Simulation summary

Formula; Space group; Theory; Result
La₂Rh₂Au₃; C2/m; DFT (r2SCAN); "5d orbital population per Au atom (occupied states) 9.7; band center ε_5d − E_F of occupied Au states -4.60 eV"
Sc₈CoGa₂; C2/m; DFT (r2SCAN); volume 20.8 A^3/atom
K₂TeSe; Pnma; r2SCAN+rVV10; "average Bader volume of K 22.7 Å^3; average Bader volume of Te 50.9 Å^3; average Bader volume of Se 38.8 Å^3"
Pt2CuZn3; P-3m1; DFT (r2SCAN); "interband part of Im ε(ω) at a photon energy of 3 eV 6.6; interband part of Im ε(ω) at a photon energy of 5 eV 7.1"
TiCr₆Mn₂; C2/m; DFT (r2SCAN); "principal EFG component V_zz at the Ti site -1.34 ×10²¹ V/m²; (V_xx − V_yy)/V_zz at the Ti site 0.63; Ti quadrupolar coupling constant C_Q (absolute value) 7.98 MHz; frequency of the uppermost Ti NQR line 1.64 MHz; principal EFG component V_zz at the Mn site -0.98 ×10²¹ V/m²; (V_xx − V_yy)/V_zz at the Mn site 0.82"
Li₂PtF₆; P4₂/mnm; hybrid DFT (HSE06); "theoretical minimum vertical gap between the valence and conduction bands 4.83 eV; theoretical electronic band gap E_g with SOC included 4.65 eV; theoretical minimum direct band gap with spin-orbit coupling 4.69 eV"
kagome-staircase Ni₃V₂O₈; -; r2SCAN+U; "density-of-states mass of conduction electrons 5.9 m0; effective density of states in the conduction band at 300 K 3.6e+20 per cm³; separation between the lowest conduction band and the next one of the same spin 0.00 eV; separation between E_c↑ and E_c↓ 0.03 eV; hole eff. mass 4.2 m0; hole density-of-states effective mass 3.0 m0"
Ca₃Pa₂PuN₆; C2/m; DFT (r2SCAN); magnetic moment 0.00 μ_B/atom